| crystal | system | theory | remark | lower end of the Rh–Rh bond-length range [Å] | max. Rh-Rh bond distance [Å] | Rh–C bond length to the adsorbate [Å] |
|---|---|---|---|---|---|---|
| bare (111)-oriented rhodium surface | surface Rh atom (bonded to 9 Rh, and to C of the adsorbate; 0.1 Å above the adsorbate-free surface's top heavy atom; one of 5 alike) beside the adsorbed product of the step W(CO)5* → W(CO)4* + CO* (earlier: W(CO)6 dissociates at its bond to CO), surface concentration Γ = 1.01 nm⁻² | r²SCAN+rVV10 | the product may have lower forms | 2.62 | 2.73 | 2.06 |